Computed values

Na2CuClBr2 in P3m1 by GW (G0W0@PBE) => theoretical bandgap energy 3.04 eV